Simulation summary

[r2SCAN+rVV10 with HSE06 band edges] stibnite-type BiSbSe3, lead dopant on a bismuth site (Pb_Bi): (+1/-1) CTL above the VBM = 0.34 eV, (+1/-1) CTL below the CBM = 1.00 eV
[HSE06 hybrid DFT] ferroelectric NbLiO3 (space group No. 161), oxygen self-interstitial (O_i): (+2/+1) CTL above the VBM = 1.69 eV, (+2/+1) CTL below the CBM = 3.44 eV, (+1/0) CTL above the VBM = 1.78 eV, (+1/0) CTL below the CBM = 3.34 eV, (0/-2) CTL above the VBM = 2.90 eV, (0/-2) CTL below the CBM = 2.22 eV
[DD-RSH-CAM] orthorhombic GaScSr2S5 (space group No. 36), zirconium dopant on a scandium site (Zr_Sc) (remark: further charges may be stable): (+1/0) CTL above the VBM = 2.78 eV, (+1/0) CTL below the CBM = 0.78 eV
[r2SCAN with HSE06 band edges] cubic SnSr6O8 (space group No. 225), tin monovacancy (V_Sn): (+3/+1) CTL above the VBM = 0.92 eV, (+3/+1) CTL below the CBM = 3.04 eV, (-1/-2) CTL above the VBM = 1.55 eV, (-1/-2) CTL below the CBM = 2.42 eV, (-3/-4) CTL above the VBM = 2.75 eV, (-3/-4) CTL below the CBM = 1.22 eV
[r2SCAN with HSE06 band edges] rhombohedral Ti3Y4GeO14 (space group No. 166), germanium monovacancy (V_Ge): (+1/0) CTL above the VBM = 1.61 eV, (+1/0) CTL below the CBM = 2.88 eV, (0/-4) CTL above the VBM = 1.70 eV, (0/-4) CTL below the CBM = 2.79 eV
[HSE06 hybrid DFT] monoclinic Zr3Ca2O8 (space group No. 12), nitrogen dopant on an oxygen site (N_O), crystallographic site 4i, (x, y, z) = (0.1, 0, 0.41): (+3/+2) CTL above the VBM = 0.44 eV, (+3/+2) CTL below the CBM = 4.95 eV, (+2/+1) CTL above the VBM = 1.22 eV, (+2/+1) CTL below the CBM = 4.18 eV, (+1/0) CTL above the VBM = 1.27 eV, (+1/0) CTL below the CBM = 4.13 eV
[r2SCAN with HSE06 band edges] hexagonal CuLa3SiS7 (space group No. 173), lanthanum monovacancy (V_La) (remark: further charges may be stable): (-2/-3) CTL above the VBM = 1.41 eV, (-2/-3) CTL below the CBM = 1.26 eV
[r2SCAN with HSE06 band edges] edgarbaileyite (Hg6Si2O7), chlorine dopant on an oxygen site (Cl_O), Wyckoff position 8j (0.19, 0.18, 0.26): (+1/-1) CTL above the VBM = 1.79 eV, (+1/-1) CTL below the CBM = 0.57 eV
[r2SCAN meta-GGA] alpha-quartz SiO2 (space group P3221), S on O's site next to interstitial K (remark: S_O–K_i(+2) is lower with its parts further apart; S_O–K_i(+1) is lower with its parts further apart): (+2/+1) CTL above the VBM = -0.20 eV
[HSE06 hybrid DFT] monoclinic Al2Ca4Si2O11 (space group No. 5), titanium dopant on an aluminum site (Ti_Al) (remark: further charges may be stable): (+1/0) CTL above the VBM = 3.86 eV, (+1/0) CTL below the CBM = 2.71 eV, (0/-1) CTL above the VBM = 5.53 eV, (0/-1) CTL below the CBM = 1.04 eV, (-1/-3) CTL above the VBM = 6.20 eV, (-1/-3) CTL below the CBM = 0.37 eV
[r2SCAN with HSE06 band edges] monoclinic MoErO4Cl (space group No. 12), hydrogen interstitial defect (H_i) (remark: 4f levels left out): (+1/0) CTL above the VBM = 2.62 eV, (+1/0) CTL below the CBM = 1.14 eV
[HSE06 hybrid DFT] hafnon (HfSiO4), complex of a phosphorus dopant on a silicon site and a silicon monovacancy (P_Si–V_Si) (remark: P_Si–v_Si(-3) may not be converged; P_Si–v_Si(-5) has rearranged away from the named sites; P_Si–v_Si(-5) may not be converged; P_Si–v_Si can rearrange into a lower defect): (-3/-5) CTL above the VBM = 6.54 eV, (-3/-5) CTL below the CBM = 0.70 eV
[r2SCAN meta-GGA] monoclinic HfO2, complex of an aluminum dopant on a hafnium site and an oxygen monovacancy (Al_Hf–V_O): (+2/+1) CTL above the VBM = -0.12 eV, (+1/0) CTL above the VBM = 3.48 eV, (0/-1) CTL above the VBM = 3.83 eV, (-1/-2) CTL above the VBM = 4.74 eV
[HSE06 hybrid DFT] CuAu-I ordered In0.5Ga0.5As (space group No. 115), complex of a silicon dopant on an indium site and an indium monovacancy (Si_In–V_In), alloy in an ordered configuration: (0/-1) CTL above the VBM = 0.16 eV, (0/-1) CTL below the CBM = 0.46 eV, (-1/-2) CTL above the VBM = 0.47 eV, (-1/-2) CTL below the CBM = 0.16 eV
[HSE06 hybrid DFT] antiperovskite K3OI, nitrogen dopant on an oxygen site (N_O): (+1/0) CTL above the VBM = 0.75 eV, (+1/0) CTL below the CBM = 1.63 eV
[r2SCAN with HSE06 band edges] hexagonal BaAlBO3F2 (space group No. 190), potassium dopant on a barium site (K_Ba) (remark: further charges may be stable): (0/-1) CTL above the VBM = 1.74 eV, (0/-1) CTL below the CBM = 6.57 eV
[DD-RSH-CAM] orthorhombic BaSiN2 (space group No. 64), potassium dopant on a barium site (K_Ba) (remark: further charges may be stable): (0/-1) CTL above the VBM = 0.61 eV, (0/-1) CTL below the CBM = 4.18 eV
[r2SCAN with HSE06 band edges] monoclinic BiBO3 (space group No. 14), europium dopant on a bismuth site (Eu_Bi): (0/-1) CTL above the VBM = 2.46 eV, (0/-1) CTL below the CBM = 1.97 eV, (-1/-2) CTL above the VBM = 3.94 eV, (-1/-2) CTL below the CBM = 0.49 eV
[DD-RSH-CAM] barite (BaSO4), oxygen monovacancy (V_O), Wyckoff position 8d at (0.08, 0.03, 0.81) (remark: further charges may be stable): (+2/0) CTL above the VBM = 4.10 eV, (+2/0) CTL below the CBM = 6.56 eV
[DD-RSH-CAM] Zn2SeS (space group P3m1), Se vacancy: (+2/0) CTL above the VBM = 1.49 eV, (+2/0) CTL below the CBM = 1.80 eV, (0/-2) CTL above the VBM = 3.13 eV, (0/-2) CTL below the CBM = 0.16 eV
[PBE0] monoclinic ZrO2 (space group No. 14), complex of an aluminum dopant on a zirconium site and a magnesium dopant on a zirconium site (Al_Zr–Mg_Zr) (remark: the host may rearrange around Al_Zr–Mg_Zr(0); the host may rearrange around Al_Zr–Mg_Zr(-1)): (0/-1) CTL above the VBM = 1.35 eV
[r2SCAN with HSE06 band edges] CuPt-ordered GaAs0.5P0.5, arsenic monovacancy (V_As) (remark: further charges may be stable): (+1/0) CTL above the VBM = 0.64 eV, (+1/0) CTL below the CBM = 1.21 eV, (0/-1) CTL above the VBM = 0.79 eV, (0/-1) CTL below the CBM = 1.07 eV, (-1/-2) CTL above the VBM = 1.32 eV, (-1/-2) CTL below the CBM = 0.53 eV
[r2SCAN with HSE06 band edges] tetragonal PtFeTi2Sb2 (space group No. 122), germanium dopant on an antimony site (Ge_Sb): (0/-1) CTL above the VBM = 0.15 eV, (0/-1) CTL below the CBM = 1.44 eV
[HSE06 hybrid DFT] tetragonal Cu2BiLaO2S2 (space group No. 99), nitrogen dopant on an oxygen site (N_O): (0/-1) CTL above the VBM = 0.02 eV, (0/-1) CTL below the CBM = 1.40 eV